zinc-blende gallium phosphide [F-43m], Te on the P site complexed with Zn on the Ga site (Te_{P}–Zn_{Ga}), charge 0, atom: Te with 3 Ga at 2.61 Å and 1 Zn at 2.65 Å, part of the defect by PBEsol ΔSCF on r2SCAN geometries (remark: such values missed their lab check, which had only other elements; one k-point can split like atoms by about 0.3 eV) -> Te 3d BE shift referenced to the tellurium-on-phosphorus defect with charge +1 -0.48 eV